HCOOH* → COOH* + H* step on ruthenium(10-15) carrying 1.2 preadsorbed 1,3-cyclohexadiene (chd) molecules per nm², 1.69 nm² cell, chd: 1,3-cyclohexadiene; optB88-vdW//rev-vdW-DF2 (remark: the same calculation in rev-vdW-DF2 missed its lab check on clean surfaces' barriers; any barrier to entering the layer is left out; the saddle is mainly another motion than the bond's breaking); energy of the transition state relative to the gas-phase reactant: -0.97 eV
Cu2O in Pn-3m, N on O's site next to interstitial H, charge 0, Cs symmetry, atom: the defect's H, with 1 N and 2 Cu as neighbours; r2SCAN (remark: the structure may be metastable in r2SCAN); single-atom (Einstein) wavenumber (stiffest axis, with all other atoms held): 2887 cm-1; single-atom (Einstein) wavenumber (middle axis, with all other atoms held): 872 cm-1; single-atom (Einstein) wavenumber (softest axis, with all other atoms held): 732 cm-1
the product complex of the gas-phase abstraction Ti(CH3)Cl3 + SiCl3 → Ti(CH3)Cl2 + SiCl4, doublet; r2SCAN-D4//ωB97X-D3(BJ) (remark: not checked against measurements); enthalpy at 298 K relative to the separated reactants: -25.1 kJ/mol
CH2C adsorbed on Al/Cu-terminated θ-CuAl2(101); r2SCAN+rVV10//rev-vdW-DF2 (remark: the same calculation in rev-vdW-DF2 missed its lab check; the surface itself rearranges); formation energy (against CH4(g) and H2(g)): 3.11 eV